Crystal & Space group & Theory & MLIP-relaxed volume (no DFT relaxation) [Å3/atom] & E$_{f}$ (MLIP energy and geometry, not DFT-relaxed) [eV/atom] & Energy relative to competing phases from a machine-learning potential, on a geometry optimized with the potential but not with DFT [meV per atom] \\
\hline
tetragonal AlZnMo$_{8}$ & P4/mmm, #123 & a learned potential, on a structure that the potential relaxed and DFT didn't & 15.29 & 0.040 & 136 \\